Simulation summary

Crystal	Symmetry	Theory	Remark	Net magnetic moment [μB per atom]	experiment
X2-YSO	C2/c	HSE06	-	0.00	-
Ga7AlAs8	F-43m	r2SCAN	-	0.00	-
Rb2Te3	Pnma	HSEsol	-	0.00	-
Ag2HgSnTeS3	Cm	r2SCAN	-	0.00	-
KGa3	I-4m2	r2SCAN+rVV10	-	0.00	-
AgIn3Sb2Te2	P-4m2	HSE06+D3	-	0.00	-
TlAgHgSe3	Cm	HSE06	-	0.00	-
LaHf2F11	Ibam	r2SCAN+rVV10	-	0.00	-
SrNi2(PO4)2	P-1	r2SCAN+U	-	0.00	-
ZnBe2Se3	Imm2	HSE06	-	0.00	-
Mg2HgTe3	Cc	HSE06	-	0.00	-
La5Te7	C2/m	r2SCAN+rVV10	-	0.00	-
chalcopyrite zinc silicon arsenide	-	r2SCAN+rVV10	-	0.00	-
Hf2PdSb3	P-4m2	r2SCAN	-	0.00	-
NiAs-type nickel antimonide	-	revTPSS	-	0.00	-
plagionite (Pb5Sb8S17)	-	r2SCAN+rVV10	-	0.00	-
Tl2PbS2	P-3m1	r2SCAN	-	0.00	-
Mg14FeVO16	Pmmm	r2SCAN+U	-	0.00	-
TbFe4B	P6/mmm	r2SCAN	4f moments left out	1.40	-
Mg2WO5	Cmcm	r2SCAN	-	0.00	-
Y4NiAg	F-43m	r2SCAN	-	0.00	-
Sm2RhCu	P2_1/m	r2SCAN	4f moments left out	0.00	-
Zn3Al2Te6	R3	HSEsol	-	0.00	-
MnNi5	Cmmm	r2SCAN	-	1.17	-
Al2(CN2)3	R-3c	HSE06+D3	-	0.00	-
BaCuGe	P-6m2	r2SCAN	-	0.00	-
NaHoSe2	R-3m	r2SCAN	4f moments left out	0.00	-
YTaC2	R-3m	r2SCAN	-	0.00	-
BiCrO3	Pnma	r2SCAN+U	-	0.00	BiCrO3 (C2/c): saturation moment per atom = 0.01 μB (in a saturating field, approximate weak net moment of antiferromagnet, below 120 K)
indium(I) iodide	Cmcm	r2SCAN+rVV10	-	0.00	-
Ta3C2	Immm	r2SCAN	-	0.00	-
YNi3Si2	Imma	r2SCAN	-	0.00	-